Computed values

Q: What does MACE-MPA-0 (machine-learned potential) give for TaV5C4 (C2/m)?
A: The volume is 10.8 Å3/atom.

Task: estimate the PET-OMat-S (machine-learned potential) result for AgFeRh4Ga2 (P4/mmm).
Answer: volume 14.3 Å3/atom

Q: What does AM05 give for MgCd3O4 (Pmmm)?
A: The volume is 12.3 Å3/atom.

Q: What does DFT-PBEsol give for Rb4IBr3F4 (Amm2)?
A: The volume is 27.1 Å3/atom.